HSE06 hybrid DFT predicts that monoclinic AuAgSn2 (001) [No. 11] (7.0 Å film) has an electronic density of states near the Fermi level (within about 0.2 eV) of 0.375 states/eV per atom.